- β-Ga2O3, Zn-S pair (Zn_{Ga}–S_{O}), charge +1, on the O site with 3 Ga at 1.84 to 1.94 Å and the Ga site with 6 O at 1.94 to 2.07 Å, atom: S with 1 O at 1.71 Å, 2 Ga at 2.24 to 2.38 Å and 1 Zn at 2.65 Å, part of the defect: HSE06 ΔSCF on r²SCAN geometries (remark: such values missed their lab check, which had only other elements) S 2p binding energy minus that of sulfur substituting for oxygen in charge state 0 2.70 eV
- CdTe [F-43m], S on Te's site at the Cd core of the 30° Shockley partial, Burgers vector 1/6⟨112⟩, line along ⟨110⟩, glide plane (111), core structure: glide set, unreconstructed, one defect per 18.5 Å of line: DFT-r2SCAN (remark: this method missed its lab check in Si) dislocation binding energy of the defect with charge 0, positive if attractive 0.13 eV
- amorphous InGaZnO_x (In/Ga/Zn molar ratio 1/3/6), Zn atom (bonded to 4 O; 2.98 Å from the defect) (the higher in coupling of 2 such) at interstitial H (charge -1; as H on metal; nearest metals In at 1.8 Å, Zn at 1.9 Å, Zn at 2.5 Å, Zn at 3.0 Å and Zn at 3.0 Å): LAK on r²SCAN geometries (remark: such values missed their lab check; a learned potential made the glass; usually not the lowest form at this charge) ⁶⁷Zn quadrupolar coupling constant C_Q 12.0 MHz
- a-Al2O3 on a-In3GaZn2O8, O atom (bonded to 1 H at 0.99 Å, 1 Zn at 2.00 Å and 2 In at 2.17 to 2.18 Å; bonded to the added H; 7.3 Å into the amorphous In3GaZn2O8 from the interface) at interstitial H (charge +1; 6.8 Å into the amorphous In3GaZn2O8 from the interface) in a stack: PBEsol ΔSCF on HSE06 geometries (remark: atoms' shifts narrowly missed their lab check; one small model of the interface) O 1s core-level shift relative to the same atom in the defect-free structure 2.30 eV, initial-state O 1s binding energy shift relative to the same atom in the defect-free structure 1.74 eV, core-hole screening contribution to the O 1s shift with respect to the same atom in the absence of the defect 0.56 eV